Computed values

1. gas-phase dissociative electron attachment e⁻ + SiMeBr3 → SiMeBr2 + Br⁻: CCSD(T)//ωB97X-D3(BJ) (remark: not checked against measurements) thermochemical threshold energy at 0 K 0.68 eV